First-principles data

monoclinic ordered InSe0.25S0.75 (Cm, monoclinic), +1% biaxial strain in the (100) plane by PET-OMAD-S+D3(BJ) (machine-learned potential) → min. optical phonon freq. at Γ (imag. as negative) 46.88 cm^-1
AgLuZn (P-62m) by r²SCAN → mean atomic volume 19.5 Å3/atom
orthorhombic MoTi3Si4 (Pmm2, orthorhombic) by PET-OMat-S (machine-learned potential) → bulk modulus B 150 GPa
monoclinic ordered MoS1.5Te0.5 (Pm, monoclinic) by r²SCAN+D3(BJ) → mean atomic volume 19.9 Å3/atom
monoclinic Na2HPS4 (Cm, monoclinic) by DD-r²SCANH → calculated VBM–CBM gap 4.89 eV
orthorhombic FeCoPt2Ni4 (C222, orthorhombic) by GGA-PBEsol → ΔH_mix relative to CoPtNi2 (I-4m2) and FePtNi2 (I-4m2) 1.485 meV/atom, Poisson's ratio (Voigt–Reuss–Hill average) 0.312, longitudinal sound velocity vl (polycrystalline) 5.351 km/s, transverse elastic wave velocity in the polycrystal 2.799 km/s, θD^el 409.4 K
tetragonal HfTiGe2Te2 (P4mm, tetragonal) by GGA-PBEsol → E_f -0.69 eV per atom
trigonal MnTe2 (P-3m1, trigonal), on the lattice of VTe2 by LDA (VWN) → magnetic moment per atom 0.93 μB/atom